Formula; Symmetry; System; Method; Remark; Result
CoNiSi4; Pmmn; neutral Co interstitial, 24-atom cell, from the pure elements; DFT-PBE; doubtful: it includes the strain energy of another functional's geometry; defect formation energy 0.46 eV
Sn₂S₃Se; P3m1; Bi substituting for S (Bi_S) (site 2 of 6), dopant: Bi, 5.56%; DFT (LDA); doubtful: the moment doesn't fit the electron count, so bands are partly filled on this k-mesh; "net spin moment of the cell 1.189 μB; largest spin moment on one atom 0.252 μB"